First-principles data

When a Cl_C-Mg_Si pair in 4H-SiC in P6_3mc (ground-state structure at each charge state q) is calculated with HSE (remark: not checked against measurements), the CTL (0/-1) referenced to the valence band edge, cell volume changed hydrostatically by -1.5% is 2.809 eV, the CTL (0/-1) referenced to the valence band edge, cell volume changed hydrostatically by +1.5% is 2.764 eV, the (0/-1) charge transition level above the VBM at -2% biaxial strain in the (001) plane is 2.768 eV, the (0/-1) charge transition level above the VBM at +2% biaxial strain in the (001) plane is 2.607 eV, the (0/-1) charge transition level above the VBM at -1% strain under uniaxial stress along [100], most favorable defect orientation is 2.720 eV and the (0/-1) charge transition level above the VBM at +1% strain under uniaxial stress along [100], most favorable defect orientation is 2.722 eV. We ran RPBE//rev-vdW-DF2 on the step in which adsorbed TiI4 and adsorbed SiI3 react to give adsorbed TiI3 and adsorbed SiI4 on Si/Ti-terminated Ti5Si3(0001) (remark: this method puts whole depositions too far uphill; the program warned about an electronic state) and found that its reaction energy for separately adsorbed reactants and products is 0.68 eV.